Calculated properties

According to HSE06 on r²SCAN geometries, an In atom (bonded to 5 O; to 6 O without the defect; 2.49 Å from the defect) at an O vacancy (charge 0; the missing O was bonded to 2 In, 1 Ga and 1 Zn; nearest metals Ga at 1.6 Å, Zn at 1.7 Å, In at 2.5 Å, In at 3.2 Å and Ga at 3.8 Å) in low-density a-InGaZnO$_4$ model with ρ = 5.24 g·cm⁻³ (remark: such values missed their lab check, which had only other elements; a learned potential made the glass) has a ¹¹⁵In quadrupolar coupling constant C_Q of -267 MHz.
At the binary-encounter-Bethe (BEB) theory on Hartree-Fock orbitals with an ωB97M-V threshold level, gaseous TiCp (name: (cyclopentadienyl)titanium) (remark: not checked against measurements; Hartree-Fock's electronic state may differ from DFT's; a ground state's spin is unsure) shows a total electron impact ionisation cross-section at 8 eV of 1.39 Å², a total electron impact ionisation cross-section at 10 eV of 2.45 Å², a total electron impact ionisation cross-section at 12 eV of 3.76 Å², a total electron impact ionisation cross-section at 15 eV of 5.37 Å², a total electron impact ionisation cross-section at 20 eV of 8.22 Å² and a total electron impact ionisation cross-section at 30 eV of 12.1 Å².
At the r2SCAN level, rock salt niobium(IV) carbide (remark: not checked against measurements) shows a combined area of the spin-up and spin-down Fermi surfaces of 42.6 Å⁻², an average carrier speed at the Fermi level of 8.59 ×10⁵ m/s and an electronic density of states at the Fermi energy, N(E$_F$) of 0.350 states/(eV atom).
At the PBE0-D3(BJ)//ωB97X-D3(BJ) level, the gas-phase dissociative ionization e⁻ + AlMe2(SiH3) → AlMe(SiH3) + CH3⁺ + 2 e⁻ (remark: not checked against measurements) shows a thermochemical threshold at 0 K of 13.29 eV.
According to PBEsol ΔSCF on r²SCAN+rVV10 geometries, a surface Mo atom (bonded to 10 Mo, and to 2 Cl and Mo of the adsorbate; 0.3 Å above the adsorbate-free surface's top heavy atom; one of 2 alike) beside reacted MoCl5 (split into ClMo (on Mo) and 4 × Cl (on Mo)) on bare Mo(110) (coverage 0.89 per nm²) (remark: its lab check passed, but had no case like this; other products may be lower) has a Mo 3d5/2 core-electron binding energy (CEBE) from E$_F$ on a scale anchored to one measured line of 227.87 eV and a Mo 3d5/2 core-level shift with respect to the substrate line of -0.02 eV.
According to HSE06, interstitial-type H defect near the boundary of non-crystalline Al$_2$O$_3$ on non-crystalline InGaZnO$_4$ (5.2 Å deep in the amorphous Al$_2$O$_3$ measured from interface #2, number of bonds: 1 to O for charge +1 e, 1 to Al for charge -1 e) (remark: one site in one model; this method missed its lab check) has an isotropic H-1 hyperfine coupling constant of the atom with the largest spin density, charge state 0 of 1309.2 MHz.
At the r²SCAN-D4//PBE0-D3(BJ) level, the gas-phase reaction Al(acac)3 + NH3 → Al(NH2)(acac)2 + Hacac (acac: acetylacetonato) (remark: not checked against measurements) shows a reaction enthalpy at 298 K of 134.3 kJ/mol.
At the HSE06-D3//r²SCAN+rVV10 level, RuO$_4$ on the clean rutile TiO$_2$(110) surface (molecular adsorption, coverage 0.87 nm⁻²) (remark: not checked against measurements; depends on the slab's thickness) shows a ΔE$_{ads}$ (negative means binding) of -1.03 eV.
At the scalar-relativistic PBE0 level, a neutral K atom interacting with a neutral Sb atom in vacuum (lowest state found, referenced to the free atoms) (remark: not checked against measurements) shows an interaction potential at an internuclear distance of 0.6 Å of 1005.5 eV, an interaction potential at an internuclear distance of 0.7 Å of 595.5 eV, an interaction potential at an internuclear distance of 0.8 Å of 372.7 eV, an interaction potential at an internuclear distance of 0.9 Å of 245.9 eV, an interaction potential at an internuclear distance of 1 Å of 167.4 eV and an interaction potential at an internuclear distance of 1.1 Å of 115.4 eV.
At the HSE06 on r²SCAN geometries level, an O atom (bonded to 3 In and 1 Ga at 2.01 to 2.27 Å) in amorphous In-Ga-Zn oxide (In:Ga:Zn = 2:1:1) (defect-free, quenched sample 4) (remark: such values missed their lab check; a learned potential made the glass; the sign means little, as η is near 1) shows an electric quadrupole coupling constant C_Q of the O-17 nucleus of -2.02 MHz.
At the r²SCAN + Kubo-Greenwood on PBEsol geometries level, randomly located oxygen interstitial defects (O_i) in ruthenium metal [No. 194] (N$_{defects}$/N$_{sites}$ = 12.0/100, static ions, directional average) (remark: not checked against measurements) shows a residual (zero-temperature) resistivity of 76.2 μΩ·cm and a residual resistivity per unit defect concentration of 6.4 μΩ cm per % of sites.
According to RPBE//rev-vdW-DF2, CH$_3$CH* → CH$_2$CH* + H* on Al/Ir-terminated IrAl(110) (remark: not checked against measurements) has a ΔE$_{rxn}$ (species adsorbed separately) of -0.34 eV.